Simulation summary

Crystal; Symmetry; Method; Result
W3Ta3Al2; #25; r2SCAN+SOC; DOS within ~0.4 eV of EF 0.789 states/eV per atom
Mg3Y3PdCu2; #189; SevenNet-0 (machine-learned potential); bulk modulus B0 60 GPa